Calculated properties

formula  symmetry  theory  d ln M/d ln V  inverse volume compressibility [GPa]
YRu3Si2  P6/mmm  DFT (r2SCAN)  3.37  192